monoclinic Pd2Co2GeSi3 (Pm) by SevenNet-l3i5 (machine-learned potential) => formation energy -0.5 eV/atom